DFT results

[r2SCAN+rVV10] Ca-substituted polar orthorhombic ZrO2 with Ca on 3.12% of cation sites and 1.56% of the O sites vacant to compensate it, (111) layer strained biaxially by -3%, random alloy modelled by a single Zr31CaO63 SQS, no domain walls, long axis as 1 and polarization direction as 3, fluorite taken as the nonpolar reference (remark: not checked against measurements): piezoelectric constant e33 = -2.86 C/m², piezoelectric constant e31 = -0.88 C/m², piezoelectric constant e32 = -2.52 C/m², piezoelectric constant e15 = -0.08 C/m², piezoelectric constant e24 = 0.75 C/m²